r2SCAN meta-GGA run on θ-Al2O3 (space group C2/m), Si on Al's site next to interstitial H, charge 0, C1 symmetry, local vibrational mode: the 3rd highest of 3, a bend or wag of H across its bonds to Si and Al finished: ν_harm = 1327 cm^-1
ωB97X-D3(BJ) run on gas-phase ligand-exchange reaction InH2(CH3) + BH3 → InH3 + BH2CH3 finished: ΔS of reaction at 1 bar and 298 K = -4.5 J/(mol K), ZPE correction to ΔH_rxn = -0.6 kJ/mol
RPBE on rescaled r²SCAN geometries run on OsAl (space group Pm-3m), I migration by the interstitial mechanism, at rest I takes a site of Al and pushes that atom out (remark: not checked against measurements; the lowest interstitial has a host atom off its site, which may take a high barrier to reach; the small cell strains the interstitial, raising its energy; the small cell strains the saddle, raising its energy; reaching this path from the most stable site may cost more) finished: 3D migration energy barrier E_m without zero-point correction = 0.91 eV, 3D diffusion barrier with r2SCAN zero-point correction = 0.91 eV
r²SCAN molecular dynamics run on reconstructed clean monoclinic HfO2(001) after O → 2 Br replacement at a density of 0.9 per nm², recoil ejection of Hf from the surface, kick along the outward normal to the Hf atom, which has 5 Hf-O and 1 Hf-Br bonds to the surface and lies 1.92 Å below the highest atom, 1.06 nm² cell at 0 K, one trajectory after a recoil of 14.96 eV, the departing fragment being the kicked atoms with any ligands that hung on them, less any that have broken away (remark: may be off, as the trajectory didn't conserve energy well) finished: rise of the departing fragment at 132.54 fs = 3.51 Å, rise of the departing fragment at 175.61 fs = 4.01 Å, rise of the departing fragment at 230.59 fs = 4.51 Å, rise of the departing fragment at 283.27 fs = 5.02 Å, rise of the departing fragment at 346.27 fs = 5.51 Å
r²SCAN ΔSCF run on non-crystalline In–Ga–Zn oxide with [In]:[Ga]:[Zn] = 3:1:1, O atom (neighbours Ga at 1.85 Å (which has 4 O), Ga at 1.87 Å (4 O), In at 2.12 Å (5 O); 2.42 Å from the defect) at an O vacancy (charge +2; the missing O was bonded to 2 In and 1 Ga; nearest metals Ga at 2.1 Å, In at 2.2 Å, In at 2.3 Å, In at 3.2 Å and Zn at 3.3 Å) (remark: not checked against measurements; a learned potential made the glass; includes a lasting rearrangement of the glass; without the cell's charged background, about 0.2 eV higher per unit of positive charge) finished: O 1s core-level binding energy shift relative to the O average in the defect-free film = 0.65 eV
r²SCAN+rVV10 run on the 180° domain wall on (010) in polar orthorhombic (Pca21) Hf0.944La0.028Ta0.028O2, with the tetragonal pattern kept and the polar layers in register, one random arrangement of 216 sites finished: a-axis length of the single-domain crystal = 5.242 Å, lattice constant b (of a single domain) = 5.038 Å, single-domain lattice parameter c = 5.057 Å
r2SCAN meta-GGA run on ruthenium monosilicide (RuSi) (space group #221), vacancy-assisted tantalum migration, on Ru's site, paired with a vacancy of Ru finished: q_Bader(Ta) at the transition state = 0.72 e, local magnetic moment on Ta in the transition state = 0 Bohr magnetons, relaxation volume at the saddle point = 7.8 Å³, shortest Ta–Si separation in the transition-state geometry = 2.52 Å, shortest Ta–Ru separation in the transition-state geometry = 2.97 Å
PBEsol ΔSCF on r²SCAN geometries run on cuprous oxide (Cu2O) (space group #224), chlorine-hydrogen pair (Cl(O)–H(i)), charge -2, atom: Cl with 5 Cu at 2.24 to 2.67 Å and 1 O at 2.82 Å, part of the defect (remark: such values missed their lab check, which had only other elements) finished: Cl 2p BE shift referenced to the chlorine-on-oxygen defect with charge +1 = -4.34 eV
HISS run on IGZO (InGaZnO4) (space group #10), tin-vacancy pair (Sn(Ga)–V(Zn)), with its cations ordered, net spin 1 μB at charge 0 and 0 μB at charge -1 (remark: one charge is never the lowest (negative U); from an extrapolated curve; such barriers missed their lab check, and real ones can be far lower) finished: hole capture barrier E_b (classical, CCD, initial charge state q = -1) = 0.01 eV
TASK run on O-site C complexed with added H near the boundary between amorphous Al2O3 and the (001) face of bixbyite In2O3, 0.4 Å into the amorphous Al2O3 from interface 1 (remark: one site in one model; shallow levels aren't counted; the passivant doesn't stay bonded at the defect; a nearby site is lower; a lower state of another sort isn't counted; includes a wider rearrangement of the stack; its depth differs with its charge) finished: net charge of the most stable defect state at E_F − E_V = 0 in bixbyite In2O3 = 7 e, stable charge state with the Fermi level at the conduction band minimum of bixbyite In2O3 = -1 e
r2SCAN meta-GGA run on zircon-type hafnium silicate, boron-titanium pair (B(Si)–Ti(Hf)), charge -1 (remark: such values missed their lab check) finished: Si 2p E_B(defective) − E_B(pristine) in the initial-state picture for an atom 4.7 Å from the defect centre = -0.61 eV
HISS run on ordered Hf0.5Zr0.5O2 (space group #7), magnesium-vacancy pair (Mg(Hf)–V(O)), on the O site with 2 Hf + 1 Zr neighbours at a mean 2.11 Å, net spin 0 μB at charge 0 and 1 μB at charge -1 (remark: such values missed their lab check) finished: reorganisation energy λ for q = 0, starting at the q = -1 equilibrium geometry = 1.25 eV, Huang–Rhys factor S for relaxation in charge state 0 from the geometry of charge state -1 = 35, ħΩ (charge 0, 0/-1 configuration coordinate) = 30 meV, reorganisation energy λ for q = -1, starting at the q = 0 equilibrium geometry = 1.17 eV, Huang–Rhys factor S for relaxation in charge state -1 from the geometry of charge state 0 = 33, ħΩ (charge -1, 0/-1 configuration coordinate) = 30 meV
HSE06 ΔSCF on r²SCAN+rVV10 geometries run on β-Ga2O3 (010) surface without adsorbates, Si atom (in SiH2; bonded to 2 H, and to 2 O of the surface) of reacted SiH2Cl2 (split into SiH2 (on O) and 2 × Cl (on Ga)), coverage 0.73 per nm² (remark: not checked against measurements; the surface is metastable, as it has a lower form; other products may be lower) finished: Si 2p3/2 XPS chemical shift vs. Si bonded to 2 H and 2 Cl in SiH2Cl2 vapor = -0.88 eV
r2SCAN meta-GGA run on cubic zinc sulfide, silver on the zinc site finished: net atomic charge of Ag from Bader analysis, defect charge state -1 = 0.38 e
HSE06 hybrid DFT run on baddeleyite (zirconia), fluorine-germanium pair (F(O)–Ge(Zr)), charge 0, spin 1/2, on the O site with 3 Zr at a mean 2.09 Å, about C1 symmetry, nucleus: Ge with 4 O at 1.83 to 2.23 Å, part of the defect and with the most spin (remark: this charge is never the stable one; the isotropic part lacks core polarization) finished: germanium-73 hyperfine tensor eigenvalue closest to zero = -1109 MHz, ⁷³Ge principal hyperfine coupling constant of intermediate magnitude = -1110 MHz, ⁷³Ge A-tensor eigenvalue of largest magnitude = -1151 MHz
a mean-field microkinetic model on optB88-vdW//rev-vdW-DF2 (worse than guessing on published processes) run on thermal ALD of Ir on Ir(111) from Ir(Me-amd)(CO)2, then CH3OH, doses: 10 Pa for 2 s then 100 Pa for 10 s, with 5 s purges, Me-amd: N,N'-dimethylacetamidinate (remark: this model missed its lab check; the model has no sink for the precursor's carbon, so any that stays limits growth; no growth of Ir, with solid C favoured; that may be false, as this functional puts deposition too far uphill; not yet steady) finished: net areal density of Ir atoms added per cycle at 100 °C = 0.052 atoms/nm²